| crystal | system | functional | remark | initial-state O 1s core-level binding energy shift relative to the O average in the defect-free film [eV] | O 1s binding energy shift in the initial-state approximation, relative to the same atom without the defect [eV] |
|---|---|---|---|---|---|
| amorphous InGaZnO4 (cooled at 3 K/ps) | O atom (bonded to 2 In, 1 Ga and 1 Zn; 3.18 Å from the defect) at an O vacancy (charge 0; the missing O was bonded to 2 Ga and 1 Zn; nearest metals Zn at 1.4 Å, Ga at 1.6 Å, Ga at 2.6 Å, Ga at 3.2 Å and Zn at 3.5 Å) | r²SCAN | not checked against measurements; a learned potential made the glass; with the core hole its sign may differ | 0.31 | -0.17 |